Calculated properties

Q: What does CCSD(T)//ωB97X-D3(BJ) give for the OCH2CF3⁻ + AlCl2 fragmentation channel in DEA to gaseous AlCl2(OCH2CF3) (remark: not checked against measurements)?
A: The thermodynamic threshold (T = 0 K) is 2.62 eV.

Q: What does r2SCAN on HSE06 geometries give for the (C_O + C_O) complex in monoclinic zirconium(IV) oxide (P2_1/c) (charge -1, spin 1/2, on the O site with 4 Zr at a mean 2.21 Å and the O site with 3 Zr at a mean 2.09 Å, about C1 symmetry, nucleus: Zr with 5 O at 2.04 to 2.51 Å and 2 C at 2.14 to 2.18 Å, 2.18 Å from the atom with the most spin) (remark: hardly checked against measurements for such a metal; this charge is never the stable one; the orbital term is left out, and may be large; the isotropic part lacks core polarization; in a test radical the isotropic part was over 25% off the all-electron value)?
A: The ⁹¹Zr anisotropic hyperfine coupling constant b (A∥ = a + 2b) is 0.66 MHz.

Q: What does r2SCAN give for Sn on Ga's site next to a vacancy of In in InGaZnO4 (P2/m) (with its cations ordered, on the In site with 6 O neighbours at a mean 2.19 Å, net spin 2 μB at charge 0 and 1 μB at charge -1) (remark: one charge is never the lowest (negative U); the same atoms are lower as another defect; from an extrapolated curve; such values missed their lab check)?
A: The energy released on relaxing charge state 0 from the equilibrium geometry of charge state -1 to its own is 0.35 eV and the mean number of phonons emitted (Huang–Rhys factor) on relaxing in charge state 0 from the charge -1 geometry is 7.8.

Task: estimate the PBEsol on r2SCAN+rVV10 geometries result for Fe substituting for Ga at the 180° domain wall on (21-30) in wurtzite GaN (IDB* wall with one kink per 2.5 unit cells, moving by kink propagation, q = 0, wall area per defect 87 Å²) (remark: not checked against measurements).
Answer: barrier to the wall stepping through the defect in the more favorable direction 0.956 eV, energy barrier for the DW to step through the point defect, hard direction of motion 0.958 eV, overall barrier to wall passage through the defect, lower-barrier direction 1.184 eV, overall energy barrier for the domain wall to pass the defect, harder direction 1.184 eV and domain-wall motion barrier without the defect, for the same wall area 1.095 eV

Q: What does HSE06 give for an O vacancy in amorphous In-Ga-Sn-Zn oxide (In:Ga:Sn:Zn = 2:1:1:2) (mean over sites, EF = E_CBM, vs. ½O2) (remark: a learned potential made the glass; not checked against measurements; some of its traps are shallow in r2SCAN, and may ionise in a larger cell)?
A: The E_f (q = 0) is 3.47 eV.

Task: estimate the HSE06 result for the (Si_B + Vac_N) complex in cubic boron nitride (charge -1, spin 1/2, about C1 symmetry, nucleus: B with 3 N at 1.54 to 1.61 Å and 1 Si at 2.02 Å, 2.7 Å from the atom with the most spin).
Answer: ¹¹B quadrupolar coupling constant CQ -2.00 MHz, η 0.39, spin-up minus spin-down electron count in the atom's Voronoi cell 0.094 electrons, spin-up minus spin-down s occupation in the atom's PAW sphere 0.012 electrons and atomic p spin population ρp (PAW sphere) 0.047 electrons

Q: What does rev-vdW-DF2 give for an ordered monolayer of the carboxylic acid C7H6O2 (R-COOH → RCOO* + ½ H2, R = phenyl) on pristine ZrN(100) (grafting density 3.82 molecules/nm², 2 per simulation cell) (remark: this kind of calculation missed its lab check)?
A: The molecular layer thickness, taken as the vertical distance from the uncoated surface's top atom to the layer's top atom, H not counted is 7.0 Å.

Task: estimate the HSE06 result for Ce_Mo in rhombohedral moly disulfide (remark: less sure for a partly filled d or f shell; not checked against measurements).
Answer: (1-/2-) double acceptor level above the valence band 0.31 eV and (1-/2-) double acceptor level below the conduction band 0.98 eV

Task: estimate the HSE06 on r2SCAN geometries result for an H atom (of a hydroxyl; nearest O at 0.973 and 2.22 Å; its O has Ga at 1.98 Å (which has 3 O), Ga at 2.14 Å (5 O), In at 2.26 Å (5 O)) at interstitial H (charge -1; as a hydroxyl; nearest metals Ga at 2.4 Å, Ga at 2.7 Å, Ga at 2.7 Å, Zn at 2.7 Å and Zn at 2.7 Å) in In-Ga-Zn oxide (amorphous, 1:3:2 metal atomic ratio) (remark: such values missed their lab check, which had only other elements; a learned potential made the glass; metals trap two of the electrons, and in HSE06 such forms are almost never as stable as charge +1; includes a lasting rearrangement of the glass).
Answer: ²H QCC (C_Q) 0.275 MHz and quadrupole asymmetry parameter η 0.03

Q: What does r2SCAN give for dissolved Ir in TaC (Fm-3m) (rich limits set by the pure elements or spontaneous vacancies, ignoring other compounds) (remark: not checked against measurements)?
A: The activation energy for interstitial diffusion at equilibrium under Ta-rich conditions, referenced to the most stable site is 7.50 eV and the activation energy for interstitial diffusion at equilibrium under C-rich conditions, referenced to the most stable site is 8.13 eV.

Q: What does transition-state theory on rev-vdW-DF2//r2SCAN+rVV10 give for the etch step HF(g) → F (on 1 In) + H (on 1 P) (HF splitting its H-F bond, starting over In and P) on pristine InP(110) (supercell cross-section 1.47 nm²) (remark: not checked against measurements)?
A: The common logarithm of the rate coefficient in s⁻¹ for crossing the barrier from the adsorbed state at 25 °C is 10.5, the common logarithm of the rate coefficient in s⁻¹ for crossing the barrier from the adsorbed state at 250 °C is 11.3 and the common logarithm of the rate coefficient in s⁻¹ for crossing the barrier from the adsorbed state at 600 °C is 11.7.

Q: What does r2SCAN give for interstitial O atom in the vicinity of the a-HfO2/a-In2O3 interface (1.1 Å into the amorphous In2O3 from interface 2, bonded to 2 In + 1 O at charge +2, bonded to 1 Hf + 3 In at charge -2) (remark: one site in one model; a metastable level in HSE06; the glass itself may hold the carrier; includes a wider rearrangement of the stack; the defect moves or rebonds away from this site; not converged with the cell's size; its depth differs with its charge; the same calculation in HSE06 missed its lab check)?
A: The Fermi level above the amorphous In2O3 VBM at which charge states +1 and 0 have equal formation energy is 0.19 eV.